First-principles data

At the r2SCAN+rVV10 level, a neutral selenium vacancy defect (Vac_Se) (site 5 of 6) in Re1 S2 Se6 W3 [#6] (simulation box of 24 atoms) shows an electronic DOS in a window of about ±0.4 eV centered on the Fermi energy of 0.153 states/eV per atom. According to r2SCAN meta-GGA, a hafnium-for-tantalum substitution (Hf_Ta) in Ir2 Mn1 Ta1 [#123] (substitution level 1/8) has an electronic DOS in a window of about ±0.4 eV centered on the Fermi energy of 0.702 states/eV per atom, a spin polarization near the Fermi level of -20.89 %, a net spin magnetic moment per cell of 20.33 μ_B and a largest atomic spin magnetic moment of 3.073 μ_B. According to r2SCAN+rVV10+SOC, a tin-for-arsenic substitution (Sn_As) in As2 La2 O2 Pd1 Zn1 [#115] (substitution level 1/8) has an electronic DOS in a window of about ±0.4 eV centered on the Fermi energy of 0.314 states/eV per atom. According to r2SCAN meta-GGA, a neutral zinc vacancy defect (Vac_Zn) in Al1 Fe2 Zn1 [#123] (simulation box of 32 atoms) has an electronic DOS in a window of about ±0.4 eV centered on the Fermi energy of 0.536 states/eV per atom, a spin polarization near the Fermi level of -42.48 % and a largest atomic spin magnetic moment of 2.657 μ_B. According to DFT (PBEsol), Au1 Sn3 Te4 [#160] has an electronic DOS in a window of about ±0.4 eV centered on the Fermi energy of 0.420 states/eV per atom. At the HSE06 hybrid DFT level, Bi1 In1 Mg2 [#123] shows an electronic DOS in a window of about ±0.4 eV centered on the Fermi energy of 0.336 states/eV per atom. According to DFT-LDA, F6 Hg1 K2 Li1 [#225] has an electronic DOS in a window of about ±0.4 eV centered on the Fermi energy of 0.447 states/eV per atom, a Voigt–Reuss–Hill shear modulus of 24.15 GPa, a polycrystalline Young's modulus (Hill) of 64.40 GPa, an elastic stiffness constant C11 of 107.7 GPa, an elastic stiffness constant C12 of 42.72 GPa and an elastic stiffness constant C44 of 19.78 GPa. At the HISS level, Ir substituting for Rh in Rh2CuGe [Fm-3m] (1 in 16) shows an electronic DOS in a window of about ±0.4 eV centered on the Fermi energy of 0.248 states/eV per atom. According to SG4, a boron-for-nitrogen substitution (B_N) (3-fold site) in h-ditungsten trinitride (substitution level 1/24) has an electronic DOS in a window of about ±0.4 eV centered on the Fermi energy of 0.235 states/eV per atom. According to r2SCAN meta-GGA, a neutral silver antisite on the aluminum site (Ag_Al) (site 2 of 3) in Ag3 Al4 Au1 Sr2 [#115] (simulation box of 30 atoms) has an electronic DOS in a window of about ±0.4 eV centered on the Fermi energy of 0.462 states/eV per atom. According to r2SCAN meta-GGA, SrPt4ZnSb [P-1] has an electronic DOS in a window of about ±0.4 eV centered on the Fermi energy of 0.297 states/eV per atom. According to mBEEF, a scandium-for-yttrium substitution (Sc_Y) in La1 Ni4 Y2 Zn2 [#12] (substitution level 1/8) has an electronic DOS in a window of about ±0.4 eV centered on the Fermi energy of 0.657 states/eV per atom. At the HSE06 hybrid DFT level, a neutral lanthanum vacancy defect (Vac_La) (site 2 of 2) in As1 La8 Si5 [#82] (simulation box of 28 atoms) (remark: doubtful: the average over energy may be far from the value at the Fermi level itself, and can even change the other way) shows an electronic DOS in a window of about ±0.4 eV centered on the Fermi energy of 0.400 states/eV per atom. At the DFT (PBEsol) level, As1 Ga3 In1 Sb3 [#160] shows an electronic DOS in a window of about ±0.4 eV centered on the Fermi energy of 0.075 states/eV per atom. According to vdW-DF3-opt2, In1 Sn1 Zn1 [#216] has an electronic DOS in a window of about ±0.4 eV centered on the Fermi energy of 0.453 states/eV per atom. At the r2SCAN meta-GGA level, a neutral nitrogen vacancy defect (Vac_N) (site 1 of 2) in N4 W3 Zr3 [#5] (simulation box of 30 atoms) shows an electronic DOS in a window of about ±0.4 eV centered on the Fermi energy of 0.408 states/eV per atom. At the r2SCAN meta-GGA level, a bismuth-for-sulfur substitution (Bi_S) in Fe3 O3 S2 Sr2 [#55] (substitution level 1/8) shows an electronic DOS in a window of about ±0.4 eV centered on the Fermi energy of 0.228 states/eV per atom, a spin polarization near the Fermi level of -58.35 %, a net spin magnetic moment per cell of 47 μ_B and a largest atomic spin magnetic moment of 3.514 μ_B. According to DFT (PBEsol), a neutral Hf interstitial in SrHf2N3 [Immm] (30-atom cell) has an electronic DOS in a window of about ±0.4 eV centered on the Fermi energy of 0.267 states/eV per atom. At the HSE06 hybrid DFT level, a magnesium-for-silicon substitution (Mg_Si) in Co1 Ni1 Si1 [#62] (substitution level 1/8) (remark: doubtful: the average over energy may be far from the value at the Fermi level itself, and can even change the other way) shows an electronic DOS in a window of about ±0.4 eV centered on the Fermi energy of 0.230 states/eV per atom. At the r2SCAN meta-GGA level, a neutral magnesium antisite on the indium site (Mg_In) (next to 1 Al, 4 In and 7 Mg) in Al1 In6 Mg5 [#71] (simulation box of 36 atoms) shows an electronic DOS in a window of about ±0.4 eV centered on the Fermi energy of 0.375 states/eV per atom. At the DFT (PBEsol) level, Mn3 Si1 Ti2 [#194] shows an electronic DOS in a window of about ±0.4 eV centered on the Fermi energy of 1.145 states/eV per atom, a Voigt–Reuss–Hill shear modulus of 109.7 GPa, a polycrystalline Young's modulus (Hill) of 283.4 GPa, an elastic stiffness constant C11 of 383.1 GPa, an elastic stiffness constant C12 of 157.9 GPa and an elastic stiffness constant C13 of 141.7 GPa. At the DFT (PBEsol) level, Mo4 Nb3 Ta3 W4 [#65] shows an electronic DOS in a window of about ±0.4 eV centered on the Fermi energy of 0.622 states/eV per atom, a Voigt–Reuss–Hill shear modulus of 100.9 GPa, a polycrystalline Young's modulus (Hill) of 267.1 GPa, a maximum zone-centre vibrational frequency of the computational cell of 262.6 cm^-1, a Ta3W2Mo2–Nb3W2Mo2 mixing energy (Fmmm endmembers as reference) of -0.814 meV per atom and a Poisson's ratio (Hill) of 0.324. According to r2SCAN+D3(BJ), a neutral gallium antisite on the palladium site (Ga_Pd) in Ca1 Ga2 Pd1 Pt1 [#129] (simulation box of 30 atoms) has an electronic DOS in a window of about ±0.4 eV centered on the Fermi energy of 0.448 states/eV per atom. According to DFT (PBEsol), neutral hydrogen in an interstitial position (H_i) in F6 Li1 Tc1 [#225] (simulation box of 32 atoms) has an electronic DOS in a window of about ±0.4 eV centered on the Fermi energy of 0.973 states/eV per atom.